Relaxed structures from a DFT study of interstitial Cu at the perfect basal screw dislocation in GaN (P63mc)

They can include metastable forms and reference structures, such as a clean host or a free molecule. Learned potentials proposed many of the starting structures, and made any amorphous part.

The defect in the dipole's cell (CuGa288N288, net moment 1 μB), relaxed in r2SCAN:
577
Lattice="16.6421 -15.5336 1.5917 16.5744 15.5336 -1.592 0 0 12.7345" pbc="T T T"
N 23.276 7.416 -0.726
Ga 10.37 8.067 -0.609
N 12.212 7.443 -0.466
Ga 21.442 8.085 -0.534
N 21.441 10.039 -0.506
Ga 12.218 10.656 -0.469
N 21.442 4.845 -0.426
Ga 12.221 5.495 -0.413
N 17.738 7.456 -0.416
Ga 15.898 8.09 -0.399
N 15.902 10.04 -0.397
Ga 17.74 10.68 -0.398
N 15.904 4.863 -0.316
Ga 17.74 5.506 -0.332
N 17.737 12.63 -0.322
Ga 15.898 13.265 -0.291
N 12.201 2.261 -0.184
Ga 15.891 2.913 -0.15
Ga 21.352 2.892 -0.181
N 17.724 2.273 -0.143
N 22.993 2.018 0.045
N 15.929 -0.318 0.135
Ga 17.76 0.324 0.113
Ga 12.238 0.317 0.178
N 3.863 2.273 0.208
Ga 29.745 2.909 0.175
N 17.77 -2.907 0.328
Ga 15.932 -2.268 0.299
N 21.398 -0.408 0.255
N 26.018 2.23 0.335
N 12.245 -2.916 0.383
N 10.428 -0.324 0.373
Ga 10.412 -2.267 0.524
Ga 21.439 -2.333 0.451
N 10.406 -5.494 0.637
Ga 7.61 2.901 0.564
N 7.613 4.849 0.618
Ga 26.058 5.484 0.588
Ga 23.307 -4.882 0.702
N 23.286 -2.942 0.723
Ga 23.199 0.157 0.688
Ga 24.204 8.076 0.846
Ga 6.703 -4.848 0.921
N 24.231 4.832 0.933
N 27.022 -5.521 0.973
N 6.691 -2.894 0.955
Ga 9.445 5.481 0.974
N 9.434 7.431 0.969
Ga 27.035 -2.308 1.119
Ga 24.227 2.889 1.101
N 20.503 7.452 1.07
Ga 13.136 8.081 1.134
N 13.143 10.028 1.128
Ga 20.507 10.677 1.102
N 28.871 -2.932 1.228
Ga 4.855 -2.271 1.169
N 9.392 2.247 1.244
N 13.146 4.857 1.202
Ga 20.504 5.501 1.169
N 14.977 7.451 1.193
Ga 18.663 8.091 1.167
N 18.667 10.042 1.182
Ga 14.979 10.672 1.199
Ga 6.645 0.35 1.314
N 18.66 4.871 1.266
Ga 14.98 5.501 1.262
N 14.984 12.621 1.288
Ga 18.661 13.266 1.276
N 27.1 -0.364 1.353
N 4.84 -0.321 1.388
N 20.395 2.255 1.432
Ga 13.131 2.91 1.397
N 32.541 -0.319 1.46
Ga 1.153 0.327 1.481
Ga 28.89 0.311 1.456
N 14.963 2.269 1.457
Ga 18.605 2.92 1.452
N 15.006 -13.264 1.716
Ga 18.683 -12.614 1.749
N 18.651 -0.33 1.748
Ga 14.996 0.321 1.708
N 13.172 -0.323 1.784
Ga 20.467 0.32 1.771
N 28.834 2.261 1.766
Ga 4.797 2.924 1.84
N 18.699 -10.664 1.909
Ga 15.017 -10.032 1.908
N 15.007 -2.91 1.904
Ga 13.17 -2.271 1.948
Ga 18.68 -2.277 1.923
Ga 27.008 2.904 1.914
N 13.181 -10.676 1.963
Ga 20.536 -10.026 2.002
N 15.01 -8.082 1.985
Ga 13.171 -7.447 2.044
Ga 18.693 -7.445 2.011
N 18.69 -5.497 2.005
Ga 15.01 -4.859 1.988
Ga 9.444 0.319 1.956
N 6.591 2.24 2.027
N 20.533 -8.079 2.105
N 13.172 -5.498 2.062
Ga 20.532 -4.874 2.095
N 20.511 -2.928 2.051
N 27.005 4.852 2.142
N 9.469 -8.094 2.205
Ga 9.472 -4.855 2.24
N 9.462 -2.905 2.155
Ga 6.664 5.483 2.202
Ga 24.238 -7.466 2.323
N 24.246 -5.516 2.311
Ga 24.255 -2.311 2.332
N 24.302 -0.379 2.259
N 7.636 -5.5 2.486
Ga 7.641 -2.255 2.536
Ga 23.27 5.49 2.534
N 23.271 7.443 2.461
Ga 26.087 -4.887 2.553
N 10.388 4.846 2.605
Ga 10.368 8.072 2.576
Ga 21.432 8.09 2.646
N 26.083 -2.943 2.664
N 12.21 7.444 2.719
N 21.438 10.042 2.677
Ga 12.213 10.663 2.714
N 3.924 -2.904 2.759
Ga 29.789 -2.279 2.845
N 7.687 -0.313 2.753
N 23.188 2.221 2.817
Ga 10.375 2.904 2.835
N 21.433 4.865 2.756
Ga 12.219 5.496 2.771
N 17.737 7.46 2.767
Ga 15.897 8.091 2.785
N 15.902 10.04 2.788
Ga 17.741 10.679 2.784
Ga 26.064 0.303 2.904
Ga 21.395 2.905 2.943
N 15.898 4.866 2.869
Ga 17.734 5.511 2.851
N 17.74 12.629 2.861
Ga 15.902 13.264 2.894
N 2.082 -0.317 3.047
N 29.814 -0.33 3.024
Ga 3.905 0.339 3.029
N 12.2 2.261 2.999
Ga 15.868 2.917 3.042
Ga 31.63 0.321 3.078
N 17.687 2.272 3.058
N 17.763 -13.261 3.318
Ga 15.933 -12.619 3.32
N 15.906 -0.322 3.324
Ga 17.729 0.327 3.304
N 21.437 -0.329 3.415
Ga 12.236 0.317 3.36
N 3.865 2.273 3.391
Ga 29.765 2.915 3.36
N 15.941 -10.669 3.486
Ga 17.777 -10.027 3.506
N 17.756 -2.909 3.52
Ga 15.921 -2.27 3.485
N 26.019 2.254 3.497
N 21.465 -10.66 3.595
Ga 12.261 -10.031 3.579
N 12.244 -8.081 3.642
N 17.771 -8.078 3.596
Ga 15.933 -7.443 3.577
N 15.93 -5.495 3.583
Ga 17.768 -4.858 3.588
N 12.245 -2.916 3.566
Ga 21.457 -2.281 3.632
N 10.426 -0.323 3.555
Ga 23.244 0.362 3.625
Ga 21.465 -7.452 3.714
N 21.466 -5.504 3.701
Ga 12.246 -4.862 3.659
Ga 10.412 -2.266 3.705
Ga 7.61 2.902 3.75
Ga 10.404 -7.445 3.782
N 10.406 -5.494 3.817
N 7.614 4.85 3.804
Ga 26.065 5.509 3.769
N 23.302 -8.099 3.893
Ga 23.305 -4.873 3.88
N 23.285 -2.927 3.891
Ga 24.207 8.099 4.027
Ga 6.702 -4.848 4.1
N 6.691 -2.893 4.136
N 24.235 4.878 4.114
N 27.018 -5.513 4.157
Ga 24.237 2.933 4.181
Ga 9.444 5.485 4.158
N 9.433 7.436 4.153
Ga 27.027 -2.278 4.288
Ga 20.495 5.511 4.344
N 20.499 7.462 4.253
Ga 13.133 8.086 4.318
N 13.139 10.034 4.311
Ga 20.504 10.684 4.284
N 28.86 -2.923 4.408
Ga 4.856 -2.27 4.351
N 9.393 2.247 4.43
N 13.141 4.859 4.387
N 18.657 4.875 4.448
Ga 14.975 5.506 4.447
N 14.974 7.455 4.377
Ga 18.659 8.097 4.351
N 18.665 10.047 4.367
Ga 14.976 10.675 4.382
N 27.055 -0.33 4.466
Ga 6.645 0.351 4.497
N 14.978 12.624 4.47
Ga 18.661 13.268 4.46
N 4.84 -0.32 4.572
Ga 28.866 0.315 4.618
N 14.948 2.271 4.647
N 20.436 2.274 4.57
Ga 13.121 2.913 4.585
Ga 18.622 2.924 4.614
N 32.552 -0.321 4.65
Ga 1.16 0.328 4.667
N 15.02 -13.263 4.901
Ga 18.686 -12.612 4.931
N 18.66 -0.319 4.92
Ga 14.981 0.323 4.894
Ga 20.476 0.342 4.932
N 28.837 2.266 4.938
N 13.161 -0.323 4.969
Ga 4.797 2.926 5.024
N 13.191 -10.67 5.146
N 18.701 -10.662 5.092
Ga 15.024 -10.028 5.092
N 15.002 -2.91 5.091
Ga 13.166 -2.27 5.133
Ga 18.682 -2.27 5.102
Ga 9.445 0.32 5.14
Ga 27.015 2.918 5.067
Ga 20.537 -10.023 5.186
N 15.012 -8.078 5.169
Ga 13.173 -7.442 5.226
Ga 18.696 -7.44 5.194
N 13.171 -5.494 5.246
N 18.696 -5.491 5.188
Ga 15.009 -4.858 5.173
N 20.52 -2.903 5.223
N 6.59 2.241 5.212
N 20.534 -8.077 5.291
Ga 20.536 -4.856 5.273
N 9.465 -2.899 5.338
N 24.313 -0.332 5.265
N 27.013 4.865 5.315
N 9.471 -8.075 5.388
Ga 9.475 -4.847 5.421
Ga 6.664 5.489 5.386
Ga 24.238 -7.455 5.507
N 24.246 -5.503 5.491
Ga 24.249 -2.271 5.477
N 23.266 7.478 5.639
N 7.638 -5.483 5.669
Ga 26.083 -4.864 5.732
Ga 7.641 -2.253 5.718
Ga 23.265 5.535 5.696
N 26.075 -2.914 5.836
N 23.183 2.235 5.81
N 10.387 4.849 5.789
Ga 10.366 8.082 5.758
Ga 21.426 8.108 5.826
N 3.924 -2.899 5.942
N 7.688 -0.311 5.936
N 21.432 4.89 5.937
N 12.207 7.45 5.903
N 21.436 10.056 5.86
Ga 12.21 10.67 5.897
Ga 29.783 -2.273 6.024
Ga 26.062 0.319 6.047
Ga 10.374 2.906 6.022
Ga 12.218 5.5 5.957
Ga 17.729 5.515 6.031
N 17.734 7.464 5.95
Ga 15.894 8.095 5.968
N 15.9 10.044 5.971
Ga 17.738 10.683 5.967
N 17.736 12.633 6.044
Ga 21.394 2.937 6.095
N 15.896 4.868 6.051
Ga 15.897 13.267 6.077
N 2.083 -0.316 6.234
N 29.797 -0.324 6.192
Ga 3.906 0.34 6.214
N 12.199 2.263 6.189
N 17.695 2.276 6.225
Ga 15.871 2.919 6.22
Ga 31.621 0.322 6.255
N 17.772 -13.26 6.502
Ga 15.945 -12.616 6.504
N 15.904 -0.319 6.502
Ga 12.236 0.319 6.548
Ga 17.723 0.331 6.476
Ga 29.78 2.92 6.53
N 21.432 -0.305 6.571
Ga 23.236 0.379 6.624
N 3.865 2.275 6.576
N 26.023 2.274 6.638
N 15.947 -10.666 6.67
Ga 17.781 -10.023 6.69
N 17.761 -2.905 6.701
Ga 15.923 -2.268 6.668
N 10.426 -0.32 6.742
N 21.465 -10.658 6.779
Ga 12.268 -10.022 6.758
N 12.247 -8.073 6.825
N 17.775 -8.074 6.779
Ga 15.936 -7.439 6.761
N 15.933 -5.491 6.767
Ga 12.248 -4.856 6.843
Ga 17.772 -4.854 6.77
N 12.246 -2.911 6.752
Ga 21.459 -2.264 6.808
Ga 21.466 -7.441 6.896
N 21.47 -5.489 6.88
Ga 10.413 -2.263 6.891
Ga 7.609 2.903 6.933
Ga 26.074 5.536 6.935
Ga 10.409 -7.429 6.962
N 10.408 -5.482 7
N 7.613 4.851 6.986
N 23.302 -8.092 7.075
Ga 23.308 -4.847 7.056
N 23.291 -2.893 7.053
Ga 24.241 2.991 7.171
Ga 24.208 8.114 7.209
N 27.014 -5.5 7.336
Ga 6.701 -4.838 7.284
N 6.691 -2.886 7.32
N 24.24 4.92 7.253
Ga 9.442 5.488 7.34
N 9.43 7.44 7.332
N 20.495 7.48 7.433
Ga 4.855 -2.268 7.535
Ga 27.021 -2.261 7.465
Ga 20.483 5.536 7.519
Ga 13.134 8.088 7.501
Ga 18.654 8.104 7.535
N 13.139 10.037 7.492
Ga 20.502 10.687 7.47
N 28.854 -2.915 7.59
N 27.044 -0.313 7.629
N 9.39 2.248 7.615
N 13.146 4.86 7.57
N 18.653 4.883 7.627
Ga 14.98 5.505 7.633
N 14.975 7.455 7.562
N 18.662 10.052 7.55
Ga 14.975 10.678 7.566
Ga 18.659 13.27 7.644
Ga 6.646 0.351 7.682
N 20.426 2.291 7.723
N 14.975 12.627 7.653
N 4.84 -0.318 7.756
N 32.541 -0.317 7.832
Ga 28.861 0.32 7.791
N 14.963 2.273 7.833
Ga 13.131 2.913 7.77
Ga 18.613 2.933 7.786
Ga 1.153 0.329 7.85
N 15.028 -13.262 8.078
Ga 18.686 -12.611 8.118
N 18.644 -0.319 8.088
Ga 14.994 0.324 8.083
Ga 20.44 0.357 8.08
N 28.861 2.269 8.1
N 13.171 -0.32 8.156
Ga 4.796 2.926 8.208
Ga 27.057 2.938 8.192
N 13.195 -10.666 8.324
N 18.702 -10.661 8.277
Ga 15.028 -10.025 8.274
N 15.007 -2.906 8.276
Ga 13.17 -2.268 8.319
Ga 18.687 -2.268 8.283
N 24.307 -0.299 8.349
Ga 9.444 0.32 8.326
Ga 20.537 -10.02 8.37
N 15.014 -8.076 8.352
Ga 13.176 -7.437 8.41
Ga 18.698 -7.436 8.379
N 13.174 -5.491 8.43
N 18.7 -5.485 8.372
Ga 15.012 -4.854 8.357
N 20.53 -2.894 8.401
N 6.59 2.241 8.395
N 20.536 -8.072 8.472
Ga 20.54 -4.848 8.454
N 9.465 -2.896 8.523
N 27.015 4.88 8.479
N 9.474 -8.054 8.566
Ga 9.476 -4.843 8.606
Ga 6.664 5.488 8.567
Ga 24.237 -7.445 8.688
N 24.243 -5.488 8.669
Ga 24.243 -2.233 8.653
N 23.147 2.417 8.729
N 23.266 7.483 8.816
N 7.638 -5.473 8.854
Ga 26.08 -4.85 8.913
Ga 7.64 -2.253 8.904
Ga 23.259 5.545 8.854
Ga 10.367 8.077 8.936
N 26.068 -2.895 9.015
N 10.388 4.85 8.971
Ga 21.424 8.105 9.014
N 21.434 10.054 9.044
N 3.922 -2.897 9.127
N 7.687 -0.311 9.122
N 21.417 4.934 9.114
Ga 12.219 5.498 9.139
N 12.208 7.447 9.084
N 17.739 7.462 9.137
Ga 12.21 10.67 9.079
Ga 29.778 -2.269 9.207
Ga 26.048 0.341 9.22
Ga 10.376 2.907 9.204
Ga 21.368 3.003 9.239
N 15.906 4.866 9.237
Ga 17.74 5.513 9.222
Ga 15.898 8.093 9.153
N 15.901 10.043 9.154
Ga 17.738 10.684 9.153
N 17.735 12.633 9.228
Ga 15.896 13.267 9.26
N 2.08 -0.315 9.416
N 29.785 -0.319 9.373
Ga 3.904 0.34 9.398
Ga 31.611 0.324 9.439
N 12.201 2.263 9.37
N 17.725 2.278 9.417
Ga 15.891 2.916 9.409
Ga 23.1 0.571 9.488
N 17.764 -13.258 9.687
Ga 15.934 -12.617 9.693
N 15.927 -0.315 9.692
N 21.404 -0.293 9.695
Ga 12.238 0.319 9.732
Ga 17.756 0.33 9.674
N 26.122 2.288 9.748
Ga 29.746 2.914 9.729
N 3.863 2.274 9.759
N 15.943 -10.667 9.856
Ga 12.273 -10.018 9.938
Ga 17.778 -10.024 9.874
Ga 15.935 -7.439 9.946
N 12.246 -2.912 9.936
N 17.767 -2.9 9.885
Ga 15.929 -2.265 9.852
N 10.428 -0.321 9.926
N 21.465 -10.658 9.962
N 12.25 -8.07 10.008
N 17.773 -8.075 9.961
N 15.935 -5.49 9.951
Ga 12.249 -4.857 10.029
Ga 17.773 -4.851 9.955
Ga 21.479 -2.251 9.985
Ga 10.411 -7.428 10.147
Ga 21.47 -7.441 10.077
N 21.479 -5.488 10.059
Ga 10.413 -2.265 10.076
Ga 7.609 2.902 10.115
Ga 24.346 3.029 10.093
Ga 26.087 5.526 10.119
N 10.408 -5.482 10.185
Ga 23.314 -4.835 10.24
N 23.315 -2.865 10.249
N 7.613 4.851 10.169
N 23.304 -8.093 10.255
N 24.237 4.91 10.406
Ga 24.205 8.086 10.402
N 27.017 -5.508 10.508
Ga 6.701 -4.843 10.473
N 6.691 -2.89 10.506
Ga 9.443 5.487 10.523
N 9.433 7.439 10.516
N 20.502 7.468 10.627
Ga 4.854 -2.27 10.72
Ga 27.014 -2.269 10.654
Ga 20.502 5.521 10.731
N 14.976 7.452 10.744
Ga 13.135 8.083 10.683
Ga 18.662 8.099 10.722
N 13.14 10.032 10.673
N 18.665 10.048 10.734
Ga 14.976 10.675 10.749
Ga 20.505 10.681 10.657
N 28.854 -2.915 10.772
N 27.024 -0.318 10.818
N 9.391 2.248 10.796
N 13.147 4.858 10.752
N 18.67 4.871 10.817
Ga 14.981 5.503 10.815
N 14.976 12.625 10.836
Ga 18.66 13.267 10.828
N 4.839 -0.319 10.94
Ga 6.645 0.35 10.865
N 20.513 2.282 10.921
N 32.538 -0.317 11.013
Ga 1.15 0.328 11.033
Ga 28.847 0.32 10.975
N 14.965 2.27 11.011
Ga 13.133 2.911 10.95
Ga 18.665 2.917 10.981
N 15.007 -13.261 11.268
Ga 18.683 -12.612 11.301
N 13.174 -0.321 11.337
N 18.709 -0.309 11.285
Ga 14.998 0.322 11.263
Ga 20.556 0.334 11.31
N 28.808 2.266 11.31
Cu 24.048 1.255 11.41
Ga 4.796 2.925 11.391
N 13.182 -10.671 11.513
N 18.7 -10.662 11.46
Ga 15.019 -10.03 11.461
N 15.011 -8.08 11.536
Ga 15.011 -4.856 11.541
N 15.008 -2.908 11.458
Ga 13.171 -2.269 11.502
Ga 18.7 -2.263 11.466
Ga 9.444 0.319 11.508
Ga 26.966 2.896 11.456
Ga 20.536 -10.022 11.552
Ga 13.173 -7.443 11.598
Ga 18.696 -7.442 11.561
N 13.173 -5.495 11.616
N 18.698 -5.493 11.553
Ga 20.539 -4.864 11.629
N 20.532 -2.914 11.563
N 6.59 2.241 11.578
N 20.535 -8.075 11.651
N 9.463 -2.903 11.707
N 26.988 4.848 11.682
N 9.477 -8.067 11.751
Ga 9.473 -4.852 11.793
Ga 6.664 5.485 11.751
Ga 24.237 -7.453 11.869
N 24.245 -5.497 11.852
Ga 24.275 -2.321 11.9
N 7.635 -5.492 12.041
Ga 26.097 -4.887 12.1
Ga 7.64 -2.255 12.088
N 24.442 -0.462 12.105
Ga 23.285 5.446 12.074
N 26.11 -2.955 12.211
N 10.389 4.848 12.154
N 3.923 -2.901 12.312
N 7.687 -0.312 12.305
Ga 29.778 -2.275 12.391
Ga 10.376 2.905 12.385
Ga 26.168 0.245 12.533
N 2.08 -0.316 12.598
N 29.782 -0.323 12.557
Ga 3.904 0.339 12.58
Ga 31.611 0.321 12.621
N 17.761 -13.26 12.87
Ga 15.93 -12.619 12.875
N 15.94 -10.67 13.039
N 21.464 -10.659 13.145
Ga 12.253 -10.038 13.129
Ga 17.776 -10.027 13.057
N 17.772 -8.079 13.144
Ga 15.934 -7.443 13.129
N 15.934 -5.494 13.133
Ga 17.774 -4.857 13.136
N 12.242 -8.085 13.193
N 21.462 -5.501 13.247
Ga 12.246 -4.861 13.212
Ga 21.463 -7.451 13.262
Ga 10.405 -7.443 13.339
N 23.303 -8.096 13.439
